Calculated properties

Q: What does DFT (r2SCAN) give for UFe2SiC (Cmcm)?
A: The theoretical energy gap is 0.00 eV.

Task: estimate the r2SCAN+rVV10 result for W2KrTe4 (P-3m1).
Answer: theoretical energy gap 1.08 eV

Q: What does GW (G0W0@HSE06) give for Ge4P3H7 (R3) (start: HSE06)?
A: The theoretical energy gap is 4.84 eV.

Task: estimate the DFT (r2SCAN) result for Cr₂CaS₄ (Fd3̄m, No. 227).
Answer: theoretical energy gap 1.83 eV

Task: estimate the hybrid DFT (HSE06) result for CsAuBr4 (P21/c).
Answer: theoretical energy gap 2.47 eV

Task: estimate the hybrid DFT (HSE06) result for CsLiS (Cmce).
Answer: theoretical energy gap 3.83 eV

Task: estimate the DD-r2SCANH with spin-orbit coupling result for HfLu₂N₃Cl (P6̄m2, No. 187).
Answer: theoretical energy gap 2.64 eV

Task: estimate the DFT (r2SCAN) result for AlCo₁₄Fe₈Zr₆ (Fm3̄m, No. 225).
Answer: theoretical energy gap 0.00 eV

Task: estimate the DFT (r2SCAN) result for CrMn₂MgN₄ (Pmn2₁, No. 31).
Answer: theoretical energy gap 0.13 eV

Q: What does HSEsol give for Au₃KS₂ (P3̄m1, No. 164)?
A: The theoretical energy gap is 2.08 eV.

Task: estimate the DFT-PBE result for Sr₂Cs₅Sb₃ (I4/mmm, No. 139).
Answer: theoretical energy gap 0.29 eV

Q: What does r2SCAN+rVV10 give for indium monoiodide (P4/nmm, No. 129)?
A: The theoretical energy gap is 1.06 eV.